DFT results

compound	space group	case	functional	remark	result
SiO2 on GaN(1-100)	-	Ga atom (bonded to 3 N at 1.86 to 1.88 Å; 0.0 Å from the defect's centre; 1.0 Å into the GaN from the interface) at a Ga dangling bond (backed by three N) (charge +1; 1.0 Å into the GaN from the interface) in a stack	PBEsol ΔSCF on HSE06 geometries	atoms' shifts narrowly missed their lab check; one small model of the interface	Ga 2p core-level shift (CLS) referenced to the same atom in the defect-free cell 1.85 eV; ΔE$_B$^initial(Ga 2p) vs. the same atom without the defect 1.95 eV; final-state component of the Ga 2p CLS vs. the same atom in the defect-free cell -0.10 eV
amorphous GaZnO_x (Ga/Zn = 1/1)	-	Ga atom (with a share of the trapped electrons; neighbours O at 1.89, 1.89 and 1.90 Å; nearest metal Zn at 2.51 Å; 3.22 Å from the defect) at interstitial H (charge -1; as a hydroxyl; nearest metals Zn at 2.5 Å, Ga at 2.5 Å, Zn at 2.5 Å, Ga at 2.6 Å and Ga at 3.0 Å)	r2SCAN ΔSCF	not checked against measurements; a learned potential made the glass; metals trap two of the electrons; includes a lasting rearrangement of the glass; without the cell's charged background, about 0.2 eV higher per unit of positive charge	Ga 2p chemical shift in binding energy, referenced to the average of all Ga sites in the defect-free film -0.96 eV
InGaZnO$_4$ with an amorphous structure	-	Ga atom (with a share of the trapped electrons; neighbours O at 1.92, 1.93 and 1.97 Å; nearest metal Zn at 2.63 Å; 1.55 Å from the defect) at an O vacancy holding one H (charge -1; as H on metal; the missing O was bonded to 1 In, 2 Ga and 1 Zn; nearest metals Ga at 1.5 Å, Zn at 1.7 Å, In at 2.4 Å, Ga at 2.5 Å and Ga at 2.9 Å)	r2SCAN ΔSCF	not checked against measurements; a learned potential made the glass; it may ionize in a larger cell; metals trap two of the electrons, and in HSE06 such forms are almost never as stable as charge +1; without the cell's charged background, about 0.2 eV higher per unit of positive charge	Ga 2p chemical shift in binding energy, referenced to the average of all Ga sites in the defect-free film -0.48 eV
amorphous InGaZnO_x (In/Ga/Zn molar ratio 1/4/1)	-	Ga atom (neighbours O at 1.83, 1.88 and 1.88 Å; H at 1.58 Å; nearest metal Zn at 2.99 Å; 1.58 Å from the defect) at interstitial H (charge -1; as H on metal; nearest metals Ga at 1.6 Å, Ga at 2.1 Å, In at 3.1 Å, Ga at 3.3 Å and Ga at 3.4 Å)	LAK ΔSCF on r2SCAN geometries	not checked against measurements; a learned potential made the glass; usually not the lowest form at this charge; includes a lasting rearrangement of the glass; without the cell's charged background, about 0.2 eV higher per unit of positive charge	Ga 2p chemical shift in binding energy, referenced to the average of all Ga sites in the defect-free film 0.19 eV
amorphous Ga-Zn oxide (Ga:Zn = 2:1)	-	Ga atom (with a share of the trapped electrons; neighbours O at 1.87, 1.90 and 1.93 Å; nearest metal Ga at 2.46 Å; 3.48 Å from the defect) at an O vacancy holding one H (charge -1; as H on metal; the missing O was bonded to 2 Ga and 1 Zn; nearest metals Ga at 1.6 Å, Zn at 1.8 Å, Ga at 3.1 Å, Zn at 3.4 Å and Ga at 3.5 Å)	LAK ΔSCF on r2SCAN geometries	not checked against measurements; a learned potential made the glass; metals trap two of the electrons; without the cell's charged background, about 0.2 eV higher per unit of positive charge	Ga 2p chemical shift in binding energy, referenced to the average of all Ga sites in the defect-free film -0.71 eV
amorphous InGaZnO_x (In/Ga/Zn molar ratio 3/2/1)	-	Ga atom (neighbours O at 1.82, 1.88 and 1.94 Å; H at 1.51 Å; nearest metal Zn at 2.76 Å; 1.51 Å from the defect) at an O vacancy holding two H (charge 0; as two H on metals; the missing O was bonded to 1 In and 2 Ga; nearest metals Ga at 2.1 Å, In at 2.1 Å, Ga at 2.4 Å, Ga at 3.2 Å and In at 3.7 Å)	HSE06 ΔSCF on r2SCAN geometries	not checked against measurements; a learned potential made the glass	Ga 2p chemical shift in binding energy, referenced to the average of all Ga sites in the defect-free film -0.04 eV
HfO2 on GaN(0001)	-	Ga atom (bonded to 4 N at 1.86 to 2.05 Å; 1.9 Å from the defect's centre; 1.5 Å into the GaN from the interface at the N face (000-1) of GaN) at an N dangling bond (backed by three Ga) (charge -1; 1.1 Å into the GaN from the interface at the N face (000-1) of GaN) in a stack	r2SCAN ΔSCF on HSE06 geometries	atoms' shifts narrowly missed their lab check; one small model of the interface	Ga 2p core-level shift (CLS) referenced to the same atom in the defect-free cell -0.70 eV
zinc-blende GaAs	F-43m	Ga on As's site next to Mg on Ga's site, charge -1, atom: Ga with 3 Ga at 2.38 Å and 1 Mg at 2.93 Å, part of the defect	r2SCAN ΔSCF	such values missed their lab check, which had only other elements; one k-point can split like atoms by about 0.3 eV; less sure, as charge may have moved towards the hole	Ga 2p BE shift vs. pristine crystal -1.03 eV; final-state contribution to the Ga 2p core-level shift relative to the perfect crystal -0.39 eV
Ga$_2$O$_3$ with an amorphous structure	-	Ga atom (neighbours O at 1.80, 1.84, 1.85 and 1.94 Å; nearest metal Ga at 2.96 Å; 2.4 Å from the defect) at interstitial H (charge +1; as a hydroxyl; nearest metals Ga at 2.3 Å, Ga at 2.4 Å, Ga at 2.4 Å, Ga at 2.5 Å and Ga at 2.9 Å)	HSE06 ΔSCF on r2SCAN geometries	not checked against measurements; a learned potential made the glass; without the cell's charged background, about 0.2 eV higher per unit of positive charge	Ga 2p chemical shift in binding energy, referenced to the average of all Ga sites in the defect-free film 0.02 eV
Ge-I	-	Ga-C pair (GaGe–CGe), at the measured lattice, charge -1, atom: Ga with 1 C at 2.09 Å and 3 Ge at 2.49 Å, part of the defect	PBEsol ΔSCF on r2SCAN geometries	such values missed their lab check, which had only other elements; one k-point can split like atoms by about 0.3 eV	Ga 2p core-level binding energy shift relative to substitutional Ga on the Ge site in charge state -1 0.23 eV
Al2O3 on Al0.25Ga0.75N(0001)	-	Ga atom (bonded to 3 N at 1.87 to 1.88 Å; 2.4 Å from the defect's centre; 3.3 Å into the Al0.25Ga0.75N from the interface at the Ga face (0001) of Al0.25Ga0.75N) at an N vacancy (charge +3; 4.0 Å into the Al0.25Ga0.75N from the interface at the Ga face (0001) of Al0.25Ga0.75N) in a stack	HSE06 ΔSCF	atoms' shifts narrowly missed their lab check; one small model of the interface; the glass has partly ordered	Ga 2p XPS peak shift towards higher binding energy from the mean peak position inside defect-free Al$_{0.25}$Ga$_{0.75}$N 2.16 eV
amorphous GaZnO_x (Ga/Zn = 5/1)	-	Ga atom (with a share of the trapped electrons; neighbours O at 1.80, 1.90 and 1.96 Å; nearest metal Ga at 2.35 Å; 1.77 Å from the defect) at an O vacancy holding one H (charge -1; as H on metal; the missing O was bonded to 3 Ga; nearest metals Ga at 1.8 Å, Ga at 1.8 Å, Ga at 1.9 Å, Zn at 3.6 Å and Ga at 3.6 Å)	HSE06 ΔSCF on r2SCAN geometries	not checked against measurements; a learned potential made the glass; metals trap two of the electrons; without the cell's charged background, about 0.2 eV higher per unit of positive charge	Ga 2p chemical shift in binding energy, referenced to the average of all Ga sites in the defect-free film -1.00 eV